We ran r2SCAN on Ca₁₂Pd₆Sn in Im-3, no. 204 and found that its calculated E_gap is 0.0 eV.